Within r2SCAN+rVV10 with HSE06 band edges, WS$_{2}$(0001) deposited on GaSb(110), lattice match 3 is found to have a valence band offset E$_{v}$(film) − E$_{v}$(substrate) of -0.782 eV and a conduction band offset E$_{c}$(film) − E$_{c}$(substrate) of 0.108 eV.